MgCo₈ in I4/mmm | DFT-r2SCAN | shear modulus 81.3 GPa | Young's modulus 211 GPa | Poisson ratio 0.30 | density 8.02 g/cm³ | hydrostatic bulk modulus 174 GPa | universal anisotropy index 1.7
MnPt₂ in I4₁/amd | r²SCAN with spin–orbit coupling | magnetic anisotropy constant -2.08 MJ/m³ | magnetic anisotropy energy -0.58 meV per magnetic atom